r²SCAN predicts that Bi1 F1 O4 S1 (C2/m, #12) has a hole mass (at 10° from [101]) of 1.2 m_e, a hole mass (along b) of 1.5 m_e and a hole mass (at 9° from [10−1]) of 11 m_e. r2SCAN+rVV10 gives Ba1 F1 Na1 Se1 (P4/nmm, #129) a hole mass (in the ab plane) of 1.1 m_e and a hole mass (along c) of 42 m_e. r²SCAN predicts that K1 Mo1 O6 Ta1 (P3, #143) has a hole mass (in the ab plane) of 7.5 m_e and a hole mass (along c) of 14 m_e. r²SCAN gives Ac1 Al1 Ga1 H1 (P3m1, #156) a hole mass (in the ab plane) of 0.12 m_e and a hole mass (along c) of 0.48 m_e. r²SCAN predicts that La3 N1 O1 Se2 (C2/m, #12) has a hole mass (at 8° from [10−1]) of 1.6 m_e, a hole mass (along b) of 1.7 m_e and a hole mass (at 23° from the normal to the ab plane) of 6.2 m_e. r2SCAN+rVV10 predicts that Ag1 Cs1 Te1 (P-6m2, #187) has a hole mass (in the ab plane) of 0.28 m_e and a hole mass (along c) of 6.6 m_e. r2SCAN+rVV10 gives CH7CuN9 (C2/c, #15) a hole mass (along a) of 0.63 m_e, a hole mass (along b) of 2.6 m_e and a hole mass (normal to the ab plane) of 40 m_e. r2SCAN+rVV10 gives At5 Cu1 Li4 (R3m, #160) a hole mass (in the ab plane) of 0.72 m_e. r²SCAN predicts that KSi2O3N (P6322) has a hole mass (in the ab plane) of 10 m_e and a hole mass (along c) of 1.0 m_e. r2SCAN+rVV10 predicts that As1 I6 Li2 Rb1 (R-3, #148) has a hole mass (in the ab plane) of 2.2 m_e and a hole mass (along c) of 32 m_e. r2SCAN+U gives F4 Rb1 Ti1 (P4/mbm, #127) a hole mass (in the ab plane) of 16 m_e. r²SCAN gives Be1 Li6 O4 (P63mc, #186) a hole mass (in the ab plane) of 4.8 m_e and a hole mass (along c) of 2.3 m_e. r²SCAN predicts that Ba1 Cl2 Hg2 O2 (P4/mbm, #127) has a hole mass (in the ab plane) of 1.6 m_e and a hole mass (along c) of 0.72 m_e. r2SCAN+U predicts that ilmenite NiTiO3 has a hole mass (in the ab plane) of 7.2 m_e and a hole mass (along c) of 32 m_e. r2SCAN+rVV10 predicts that Cs1 H4 K3 (I4/mmm, #139) has a hole mass (in the ab plane) of 0.99 m_e and a hole mass (along c) of 1.9 m_e. r2SCAN+rVV10 predicts that F2 O3 Rb8 (C2/m, #12) has a hole mass (at 2° from c) of 15 m_e. r2SCAN+rVV10 predicts that C28H46Li2N4 (P-1, #2) has a hole mass (at 7° from [110]) of 25 m_e, a hole mass (at 9° from the normal to the ab plane) of 28 m_e and a hole mass (at 7° from [1−10]) of 42 m_e. r²SCAN predicts that Ba1 O8 Sn1 V2 (C2/m, #12) has a hole mass (along b) of 1.3 m_e, a hole mass (at 26° from a) of 4.3 m_e and a hole mass (at 26° from the normal to the ab plane) of 10 m_e. r²SCAN predicts that Bi1 O2 Se1 Y1 (P21/m, #11) has a hole mass (at 19° from the normal to the ab plane) of 0.39 m_e, a hole mass (at 19° from a) of 1.4 m_e and a hole mass (along b) of 2.7 m_e. r2SCAN+U gives Ca2 O6 V1 W1 (I4/m, #87) a hole mass (in the ab plane) of 2.1 m_e and a hole mass (along c) of 46 m_e. r2SCAN+rVV10 gives Ba3 Po4 Sr1 (Cmmm, #65) a hole mass (along c) of 0.58 m_e, a hole mass (along b) of 0.59 m_e and a hole mass (along a) of 0.60 m_e. r2SCAN+rVV10 predicts that C5H3N3O5 (Pna21) has a hole mass (along c) of 1.7 m_e and a hole mass (along b) of 14 m_e. r²SCAN predicts that Ca2InSbO6 (C2/m) has a hole mass (at 4° from c) of 1.0 m_e, a hole mass (along b) of 2.6 m_e and a hole mass (at 4° from the normal to the bc plane) of 9.7 m_e. r2SCAN+rVV10 gives C6H8AuN3 (C2/m) a hole mass (along b) of 0.14 m_e and a hole mass (along a) of 3.7 m_e. r²SCAN gives Mg6Sn2Ge (P-3m1) a hole mass (in the ab plane) of 0.22 m_e and a hole mass (along c) of 0.91 m_e. r2SCAN+rVV10 predicts that C19H14Cl2O2 (P-1, #2) has a hole mass (at 5° from b) of 7.6 m_e and a hole mass (at 21° from the normal to the bc plane) of 14 m_e. r2SCAN+rVV10 gives Ba3 O1 Se2 (C2/c, #15) a hole mass (along a) of 1.9 m_e, a hole mass (along b) of 6.4 m_e and a hole mass (normal to the ab plane) of 11 m_e. r²SCAN predicts that Cu1 Sc1 Se3 Sr1 (Pnma, #62) has a hole mass (along b) of 0.34 m_e, a hole mass (along c) of 1.8 m_e and a hole mass (along a) of 3.5 m_e. r2SCAN+rVV10 gives Ba3SnTe4 (P4/mmm) a hole mass (in the ab plane) of 0.16 m_e and a hole mass (along c) of 46 m_e. r2SCAN+rVV10 predicts that Br2 O1 Sc2 (C2/m, #12) has a hole mass (normal to the ab plane) of 1.6 m_e, a hole mass (along b) of 1.8 m_e and a hole mass (along a) of 11 m_e. r2SCAN+rVV10 gives WMo2Te4Se2 (P3m1) a hole mass (in the ab plane) of 0.53 m_e. r2SCAN+rVV10 gives C6H12CaN4O9S2 (P-1, #2) a hole mass (at 32° from a) of 16 m_e and a hole mass (at 11° from [10−1]) of 20 m_e.